Simulation summary

Compound; Symmetry; Theory; Result
silicon containing 10^19.75 Ga atoms/cm³ and 10^16 P atoms/cm³, heat-treated at 600 °C following growth in a 10^−4 bar hydrogen ambient at 1100 °C; -; r2SCAN; "log10 of the hole concentration in cm⁻³ 19.75; log₁₀ solid solubility (cm⁻³) 20.39; chemical potential excess over saturation -0.308 eV"
LaIrAl; P4/nmm, No. 129; r2SCAN meta-GGA; atomic volume 21.8 A^3/atom
AcAuPb(110); F-43m, No. 216; r2SCAN meta-GGA; work function 3.49 eV
KLiZnO2; C2/m, No. 12; HSE06+D3; formation energy from the elements -1.64 eV per atom